BaO6SrTaZr in F-43m, #216
functional: RPA@r2SCAN
remark: doubtful: the cell and its end members may not have kept one structure
Ba2ZrTaO6–Sr2ZrTaO6 mixing energy (Fm-3m endmembers as reference): 3.752 meV atom⁻¹